Simulation summary

Calculations on Co$_2$Cu$_2$Al (I4/mmm, no. 139) with PBEsol+DMFT yield a largest lasting magnetic moment of any d shell in the paramagnetic regime of 0.485 μB, a largest equal-time local magnetic moment of any d shell of 1.422 μB and a quasiparticle mass enhancement factor m*/m$_b$ of 1.922.
With PBEsol+DMFT, we obtain for CaRhAl$_4$Si$_2$ (P4/mmm, no. 123) (same cell size and shape as SrRhAl$_4$Si$_2$) a largest lasting magnetic moment of any d shell in the paramagnetic regime of 0.041 μB, a largest equal-time local magnetic moment of any d shell of 1.071 μB and a quasiparticle mass enhancement factor m*/m$_b$ of 1.005.
With PBEsol+DMFT, we obtain for Mn2CoIn (F-43m) (remark: not the ground state) a largest lasting magnetic moment of any d shell in the paramagnetic regime of 3.589 μB and a largest equal-time local magnetic moment of any d shell of 3.739 μB.
Calculations on Ti2NiAl8 (P4/mmm) with PBEsol+DMFT yield a largest lasting magnetic moment of any d shell in the paramagnetic regime of 0.163 μB, a largest equal-time local magnetic moment of any d shell of 1.655 μB and a quasiparticle mass enhancement factor m*/m$_b$ of 1.116.
With PBEsol+DMFT, we obtain for V$_2$MoN$_3$ (R32, no. 155) a largest lasting magnetic moment of any d shell in the paramagnetic regime of 0.094 μB, a largest equal-time local magnetic moment of any d shell of 1.678 μB and a quasiparticle mass enhancement factor m*/m$_b$ of 1.196.
Calculations on PtPd$_2$Mg (P4/mmm, no. 123) with PBEsol+DMFT yield a largest lasting magnetic moment of any d shell in the paramagnetic regime of 0.044 μB, a largest equal-time local magnetic moment of any d shell of 0.615 μB and a quasiparticle mass enhancement factor m*/m$_b$ of 1.038.
With PBEsol+DMFT, we obtain for LiVSeS$_2$ (Cm, no. 8) a largest lasting magnetic moment of any d shell in the paramagnetic regime of 0.000 μB and a largest equal-time local magnetic moment of any d shell of 1.721 μB.
Calculations on Ni$_7$Hg (Fm-3m, no. 225) with PBEsol+DMFT yield a largest lasting magnetic moment of any d shell in the paramagnetic regime of 0.322 μB, a largest equal-time local magnetic moment of any d shell of 1.033 μB and a quasiparticle mass enhancement factor m*/m$_b$ of 2.428.
Calculations on δ′-niobium nitride (at 10 GPa) with PBEsol+DMFT yield a largest lasting magnetic moment of any d shell in the paramagnetic regime of 0.000 μB, a largest equal-time local magnetic moment of any d shell of 1.565 μB and a quasiparticle mass enhancement factor m*/m$_b$ of 1.070.
With PBEsol+DMFT, we obtain for RhGaS (Pmn2$_1$, no. 31) (-1% strain applied along the [010] axis) a largest lasting magnetic moment of any d shell in the paramagnetic regime of 0.018 μB and a largest equal-time local magnetic moment of any d shell of 1.213 μB.
With PBEsol+DMFT, we obtain for TaPdTe3S (P3m1) a largest lasting magnetic moment of any d shell in the paramagnetic regime of 0.041 μB, a largest equal-time local magnetic moment of any d shell of 0.920 μB and a quasiparticle mass enhancement factor m*/m$_b$ of 1.016.
With PBEsol+DMFT, we obtain for MoZn2Al (P4/mmm) a largest lasting magnetic moment of any d shell in the paramagnetic regime of 0.300 μB, a largest equal-time local magnetic moment of any d shell of 1.705 μB and a quasiparticle mass enhancement factor m*/m$_b$ of 1.222.
Calculations on Co$_2$NbSi$_2$ (I4/mmm, no. 139) with PBEsol+DMFT yield a largest lasting magnetic moment of any d shell in the paramagnetic regime of 0.116 μB, a largest equal-time local magnetic moment of any d shell of 1.738 μB and a quasiparticle mass enhancement factor m*/m$_b$ of 1.262.
With PBEsol+DMFT, we obtain for YMn2SnSi (Cmcm) a largest lasting magnetic moment of any d shell in the paramagnetic regime of 3.161 μB and a largest equal-time local magnetic moment of any d shell of 3.402 μB.
Calculations on HfTaNbC$_2$ (Imm2, no. 44) (-2% (001) biaxial strain) with PBEsol+DMFT yield a largest lasting magnetic moment of any d shell in the paramagnetic regime of 0.052 μB, a largest equal-time local magnetic moment of any d shell of 1.673 μB and a quasiparticle mass enhancement factor m*/m$_b$ of 1.028.
With PBEsol+DMFT, we obtain for Ti$_2$Zn$_2$C (R-3m, no. 166) a largest lasting magnetic moment of any d shell in the paramagnetic regime of 0.078 μB, a largest equal-time local magnetic moment of any d shell of 1.590 μB and a quasiparticle mass enhancement factor m*/m$_b$ of 1.088.